Compound	Space group	Case	Functional	Remark	Result
ordered W0.4Mo0.6N	P-6m2	[0001] axis strained uniaxially by +2.4%	PBE	doubtful	DOS at EF 0.611 states/eV per atom; ΔE vs. the undeformed cell 9.833 meV atom⁻¹
MoS4Ti	P-6m2	-	optB88-vdW	-	DOS at EF 0.227 states/eV per atom
Se	C2/m	under 1.5 GPa	LDA	doubtful: the k-mesh, or the interpolation on it, may be too coarse	DOS at EF 0.095 states/eV per atom; average band velocity magnitude at EF 6.091 10⁵ m/s
CNTi2	P4/mmm	ε_biax = +3% in the (001) plane	PBEsol	-	DOS at EF 0.335 states/eV per atom; average band velocity magnitude at EF 5.791 10⁵ m/s; ΔE vs. the undeformed cell 32.70 meV atom⁻¹; average in-plane stress (σxx + σyy)/2 (tensile > 0) 16.92 GPa
MoSe4Ti	P-6m2	under 6 GPa	rev-vdW-DF2	-	DOS at EF 0.284 states/eV per atom
NbS3Se3Sn2	P3m1	-	PBE+D3(BJ)	-	DOS at EF 0.291 states/eV per atom
GeTa	F-43m	-	LDA	-	DOS at EF 0.827 states/eV per atom; average band velocity magnitude at EF 3.896 10⁵ m/s
infinite-layer CaCoO2	P4/mmm	-	LDA	-	DOS at EF 0.811 states/eV per atom; average band velocity magnitude at EF 2.786 10⁵ m/s; spin polarisation near the Fermi level -74.04 %; largest atomic spin magnetic moment 1.644 μB